First-principles data

With rev-vdW-DF2, we obtain for CS2 (carbon disulfide) [No. 205] an atomic volume of 26.2 Å³ per atom.

Calculations on V5RuSi2 [No. 115] with hybrid DFT (HSE06) yield an atomic volume of 12.5 Å³ per atom.